| Crystal | Symmetry | Case | Method | Remark | Result |
|---|---|---|---|---|---|
| NbPS | Immm | r2SCAN structure, axes a < b < c | r2SCAN | - | Fermi velocity averaged over the Fermi surface 3.44 ×10⁵ m/s |
| two-atom system of uncharged Se and La in free space | - | lowest electronic state found, relative to the separated-atom limit | scalar-relativistic MP2 | not checked against measurements | V(r = 0.4 Å) 5178.3 eV; V(r = 0.45 Å) 3656.9 eV; V(r = 0.5 Å) 2676.8 eV; V(r = 0.6 Å) 1539.2 eV; V(r = 0.8 Å) 555.6 eV; V(r = 0.9 Å) 349.0 eV |
| AlAs | - | palladium interstitial (Pd(i)), dopant-favourable growth limit, μ_Pd − μ_Pd(elemental) = -0.75 eV | r²SCAN with HSE06 band edges | a lower state may be missing; the defect may not keep this charge in a larger cell; an unsure finite-size correction; not checked against measurements | ΔEf(q = +3) with the Fermi energy at the VBM 2.12 eV |
| the reaction cyclo[C(CF3)CHC(CF3)OSiHO]* → SiHOC(CF3)(CHC(CF3)(O))* on Cu(111) | - | - | optB88-vdW//rev-vdW-DF2 | the same calculation in rev-vdW-DF2 missed its lab check | activation energy (Ea) relative to the adsorbed reactant state 1.06 eV |
| the gas-phase dissociation GeH(OH)⁻ → GeH⁻ + OH | - | - | ωB97M-V//ωB97X-D3(BJ) | not checked against measurements | energy of dissociation at 0 K 3.70 eV |
| a stack of MoS2, MoS2 and WS2 (bottom to top) in AbA BaB AbA stacking | - | sites lettered from the bottom, anions in capitals, strained to a common lattice | optB86b-vdW | not checked against measurements | VBM relative to the vacuum level above -5.518 eV; CB edge position vs. top vacuum level -4.416 eV |
| gas-phase abstraction from TiCl4 by SiH3 to form TiCl3 and SiH3Cl | - | - | ωB97X-D3(BJ) | - | q_Ti (Hirshfeld, product 1) 0.49 e; new Si–Cl bond length in the second product 2.05 Å; MBO(Si–Cl) for the new bond in the second product 1.13; Hirshfeld atomic charge of Si in the second reaction product 0.34 e |
| dissociation of adsorbed CH2NH2 into adsorbed CH2 and NH2 on Si-terminated hexagonal MoSi2(10-11) | - | - | harmonic transition-state theory on RPBE//rev-vdW-DF2 | the surface itself rearranges | log10 of the forward rate constant in s⁻¹ at 200 °C 3.2; log10 of the forward rate constant in s⁻¹ at 300 °C 5.1; log10 of the forward rate constant in s⁻¹ at 400 °C 6.4 |
| the reaction SiF2CH3* → SiFCH3* + F* on Ni-terminated δ-Ni2Si(100) (axes b < a < c) | - | - | RPBE//rev-vdW-DF2 | - | activation energy (Ea) relative to the adsorbed reactant state 0.92 eV |
| low-density non-crystalline InGaZnO4 (mass density 5.24 g/cm³) | - | O atom (bonded to 2 In and 2 Zn; 3.57 Å from the defect) at an O vacancy (charge 0; the missing O was bonded to 1 In, 1 Ga and 1 Zn; nearest metals Zn at 1.7 Å, In at 1.7 Å, Ga at 2.8 Å, In at 3.1 Å and Ga at 3.3 Å) | r2SCAN | such values missed their lab check; a learned potential made the glass | ¹⁷O quadrupolar coupling constant C_Q 3.47 MHz; electric field gradient asymmetry parameter 0.84 |
| the gas-phase dissociative electron attachment e⁻ + AsH(tBu) → As(tBu)⁻ + H | - | - | ωB97M-V//ωB97X-D3(BJ) | not checked against measurements | minimum energy thermochemically required for the reaction at 0 K 2.01 eV |
| polar Pca2₁ HfO2 containing Ca on 3.12% of cation sites together with compensating O-site vacancies on 1.56% of O sites | - | stress-free, single Hf31CaO63 special quasirandom structure, collective polarization reversal through the Pbcm intermediate with oxygen crossing the cation planes | r2SCAN | the same calculation in r2SCAN+rVV10 missed its lab check; real films switch at far lower fields | intrinsic coercive field for forward switching, from the steepest slope of the energy path 19.1 MV/cm; Ec,int from the path's maximum slope, backward direction 19.1 MV/cm |